At the r2SCAN with the RPA's correction level, the neutral nickel vacancy in L12 Ni$_{3}$Pt shows an energy of a vacancy of Ni with the RPA's correction of 1.34 eV.
At the r2SCAN with the RPA's correction level, the neutral nickel vacancy in half-Heusler TbNiSb shows an energy of a vacancy of Ni with the RPA's correction of 0.52 eV.